Crystal	Symmetry	System	Functional	Remark	Result
Al3O3N in the amorphous state	-	reaction Al-N + H2O → Al-OH + H-N of one molecule with one Al-N bond, at one 1.78 Å bond picked as typical, with the attacked Al bonded to 2 O and 2 N, and the leaving N to 4 Al at angles of 94°, 110° and 116° to the bond, in the product	r²SCAN+rVV10	a learned potential made the glass; other bonds change too; the attacked bond doesn't fully break	Al(attacked)–N(leaving) distance 1.83 Å; Al–O_mol distance at the attacked Al 1.88 Å; distance between the attacking molecule's oxygen and the transferring hydrogen 3.26 Å; distance between the leaving N and the transferred H 1.03 Å
surface step CH3C(CH)OH(ads) → CH3C(C)OH(ads) + H(ads) on CsCl-structured RuSi(110) with mixed Ru/Si termination	-	-	harmonic transition-state theory on rev-vdW-DF2	this method missed its lab check on barriers	log10(kf/s⁻¹) at 200 °C 11.6; log10(kf/s⁻¹) at 300 °C 11.8; log10(kf/s⁻¹) at 400 °C 12.0; log10 of the reverse rate constant in s⁻¹ at 300 °C, per site at unit coverages 9.5
gaseous FeBr	-	name: iron monobromide	binary-encounter-Bethe (BEB) theory on Hartree-Fock orbitals with an ωB97M-V threshold	not checked against measurements; Hartree-Fock's electronic state may differ from DFT's; a ground state's spin is unsure	total electron-impact ionization cross section at 50 eV 7.94 Å²; total electron-impact ionization cross section at 70 eV 7.92 Å²; total electron-impact ionization cross section at 100 eV 7.42 Å²; total electron-impact ionization cross section at 200 eV 5.75 Å²; total electron-impact ionization cross section at 500 eV 3.42 Å²; total electron-impact ionization cross section at 1000 eV 2.11 Å²
w-InN	-	Ta_In	HSE	a further charge may be stable; this method missed its lab check	upper limit of the stable charge-state range 2 e; minimum stable charge state 0.00 e
zinc blende BN	-	V_B-V_N, charge-state-specific ground-state geometry	HSE	not checked against measurements	Fermi level above EV at which the stable charge state changes between -1 and -2, for a hydrostatic volume change of -1.5% 2.898 eV; Fermi level above EV at which the stable charge state changes between -1 and -2, for a hydrostatic volume change of +1.5% 2.833 eV; (-1/-2) transition level above the valence band maximum under +2% biaxial (001) in-plane strain, for the lowest-energy orientation 2.680 eV; defect level E(-1/-2) − Ev in the most stable orientation, uniaxially stressed along [110] to -1% strain 2.890 eV; defect level E(-1/-2) − Ev in the most stable orientation, uniaxially stressed along [110] to +1% strain 2.829 eV
Cu (bulk)	Fm-3m	etch reaction Cu(s) + HCl(g) + 2 PMe3(g) → CuCl(PMe3)2(g) + 0.5 H2(g)	r²SCAN+rVV10	-	overall energy of reaction per atom etched -1.14 eV
elementary step *RuOF4 + *BH2 → *RuOF3 + *BH2F on the Ru(0001) surface	-	-	harmonic transition-state theory on RPBE//rev-vdW-DF2	a bond is so stretched that an adsorbate may be little more than its pieces	log10 of the reverse rate constant in s⁻¹ at 300 °C, per site at unit coverages -7.8
gas-phase formation of Al(SiCl3)(CH3)2 and H2 from AlH(CH3)2 and SiHCl3 by silylation	-	-	transition-state theory with Eckart tunneling on ωB97M-V//ωB97X-D3(BJ)	not checked against measurements	log₁₀ of the rate coefficient in cm³ molecule⁻¹ s⁻¹ at 100 °C in the high-pressure limit -28.5; log₁₀ of the rate coefficient in cm³ molecule⁻¹ s⁻¹ at 200 °C in the high-pressure limit -25.6; log₁₀ of the rate coefficient in cm³ molecule⁻¹ s⁻¹ at 300 °C in the high-pressure limit -23.7; log₁₀ of the rate coefficient in cm³ molecule⁻¹ s⁻¹ at 400 °C in the high-pressure limit -22.4
H-terminated Si(001)-(2×1) except at the reaction site	-	reaction Ge2H6(g) → GeH3* + GeH3* (dissociative adsorption; GeH3 goes to the Ga atom and GeH3 to the Si atom) at the two atoms of one dimer (bare Si and bare Ga), surface cell area 2.36 nm²	r²SCAN+rVV10	-	product-state bond length of the newly formed Ge–Ga bond 2.43 Å; product-state bond length of the newly formed Ge–Si bond 2.37 Å
Ti	P63/mmc	vacancy-mediated Mo diffusion, Ti-site substitutional–vacancy pair, vacancy also on the Ti site	RPBE on r²SCAN geometries	the same calculation in r2SCAN missed its lab check on differences between solutes; a lower path may be missing	Q with thermal equilibrium vacancies 2.35 eV; Q at fixed vacancy concentration 0.26 eV
polar orthorhombic (Pca21) Hf0.5Zr0.5O2 with Ti on 6.25% of the cation sites	-	Hf15Zr15Ti2O64 SQS (one configuration), (111) film strained biaxially by +1%, collective polarization reversal, anions crossing the cation planes, Pbcm-mediated	HSE06 on r²SCAN+rVV10 geometries	not checked against measurements	energy barrier for polarization reversal 178.3 meV per formula unit
reaction AlH3(N(CH3)3)* → AlH2(N(CH3)3)* + H* on Al/Ni-terminated NiAl(110) precovered with 22.4 Ni per nm²	-	0.94 nm² surface supercell	optB88-vdW//rev-vdW-DF2	the same calculation in rev-vdW-DF2 missed its lab check on clean surfaces' barriers	apparent activation barrier, referenced to the gas-phase reactant -2.96 eV; coverage-induced shift of the transition-state energy from its clean-surface value, both relative to the gas phase -1.25 eV